With GGA-PBEsol, we obtain for HfPd$_{4}$Sn$_{3}$ (R$\bar{3}$m) (keeping the HfPd$_{4}$Al$_{3}$ lattice) a N(E) within ~0.2 eV of E$_{F}$ of 0.374 states/eV per atom.
Calculations on Ti2TaNbCu2Al10 (I4/mmm) with HSE06 hybrid DFT yield a lowest Γ-point phonon frequency excluding acoustic modes (imaginary reported as negative) of 61.04 cm-1.
Calculations on InVO4 (Cmcm) (+1% biaxial strain in the (001) plane) with HSE06 hybrid DFT yield a longest center-to-vertex distance in the In coordination polyhedron of 2.187 Å and an ε$_{zz}$ (z normal to the (001) plane) of -0.777 %.
Calculations on a 2D sheet of CrOCl (in-plane uniaxial ε = +0.5%, ⊥ shortest lattice translation) with LAK yield a largest atomic spin magnetic moment of 2.911 μB.
With GGA-PBEsol, we obtain for Nb$_{3}$Ru$_{4}$Ti (I4/mmm) (remark: without LO-TO splitting) a highest Γ-point phonon frequency of 277 cm-1.
Calculations on Pt (R$\bar{3}$m) (biaxially strained by +2% in the (0001) plane, cell otherwise fixed) with MS2 yield a N(E) within ~0.2 eV of E$_{F}$ of 1.946 states/eV per atom and an average Fermi velocity of 3.287 10⁵ m/s.
With r2SCAN meta-GGA, we obtain for LuCo3CuC (P6/mmm) (+0.8% uniaxial strain along [0001]) an average lateral strain of -0.206 %.
With mBJ, we obtain for MgZnIn$_{4}$O$_{8}$ (Amm2) (remark: doubtful) a direction-averaged hole mass m$_{h}$ (harmonic mean) of 2.165 m_0.
With DD-r2SCANH, we obtain for In$_{2}$SeS (Cm) a theoretical VBM–CBM gap of 1.96 eV.
Calculations on AgSnTlS$_{3}$ (Cmcm) ((001) plane strained biaxially by +0.8%) with HSE06 hybrid DFT yield a theoretical lowest direct bandgap of 1.080 eV and a median optical transition energy of 4.159 eV.
Calculations on SiSn (P63mc) (+2% biaxial strain in the (0001) plane) with WC yield a lowest Γ-point phonon frequency excluding acoustic modes (imaginary reported as negative) of 45.66 cm-1.
Calculations on NaLiScSbS$_{4}$ (P2/m) with HSE06 hybrid DFT yield a theoretical VBM–CBM gap of 2.11 eV.
With GGA-PBEsol, we obtain for CoPt6Sn (P4/mmm) (remark: without LO-TO splitting) a highest Γ-point phonon frequency of 196 cm-1.
Calculations on Pd$_{5}$AuC$_{2}$ (C2) (keeping the NiPd$_{5}$C$_{2}$ lattice) with r2SCAN meta-GGA yield an average nearest-neighbor distance of 2.027 Å and an average distance from the Au site to its 2 nearest neighbors of 2.094 Å.
Calculations on Ga$_{4}$Se$_{3}$S (Pm) with r2SCAN+D3(BJ)-ATM yield a theoretical VBM–CBM gap of 1.61 eV.
Calculations on CdZnGeSe4 (I-4) (-4.5% biaxial strain in the (001) plane) with r2SCAN0 yield a theoretical lowest direct bandgap of 2.726 eV.
Calculations on C4H5Br3O3 (P-1) (at 6 GPa) with N12-SX yield a theoretical lowest direct bandgap of 4.620 eV.
With GGA-PBEsol, we obtain for CaLa$_{2}$O$_{4}$ (Fd$\bar{3}$m) (keeping the CaY$_{2}$O$_{4}$ lattice) an elastic tensor component C$_{11}$ of 182.9 GPa, an elastic tensor component C$_{12}$ of 183.3 GPa and an elastic tensor component C$_{44}$ of 21.76 GPa.
With GGA-PBEsol, we obtain for Nb$_{7}$W (I4/mmm) an elastic tensor component C$_{33}$ of 287.1 GPa, an elastic tensor component C$_{44}$ of 26.62 GPa, a ν$_{H}$ of 0.413, a polycrystalline P-wave velocity of 4.936 km/s, a transverse wave speed c$_{T}$ in a polycrystalline solid of 1.897 km/s and a θ$_{D}$ from the mean sound velocity of 248.1 K.
With PBEsol+SOC, we obtain for Gd3S2F4 (I4/mmm) (+3% uniaxial strain along [001]) a largest atomic spin magnetic moment of 6.578 μB and a max. abs. orbital moment on a single atom of 0.560 μB.
Calculations on Ca2TcO4 (I4/mmm) with GGA-PBEsol yield a ΔE$_{f}$ of -2.42 eV/atom.
With optB88-vdW, we obtain for La2In2O4I3Br (I4mm) a theoretical VBM–CBM gap of 0.35 eV.
Calculations on Nb$_{3}$VSe$_{8}$ (P$\bar{6}$m2) with r2SCAN+rVV10 yield a N(E) within ~0.4 eV of E$_{F}$ of 0.361 states/eV per atom, a spin polarization near E$_{F}$ of -25.46 % and a largest atomic spin magnetic moment of 1.215 μB.
Calculations on ZnHfO$_{3}$ (Pnma) with r2SCAN meta-GGA yield a strong-absorption onset (α = 10 μm⁻¹) of 4.955 eV, a R at 589 nm of 13.47 %, a n at 589 nm of 2.160, an extinction coefficient at 589 nm of 0.000, a n at 193 nm of 2.741 and an extinction coefficient at 193 nm of 1.136.